HSE06 hybrid DFT gives the (010) face of AuNaSe2 (P2_1/c) (16.7 Å thick film) a calculated smallest direct gap of 0.890 eV. GAM predicts that ordered RbKAgAs0.75P0.25 (Cm) has a hole mass (harmonic mean over directions) of 2.431 m_e.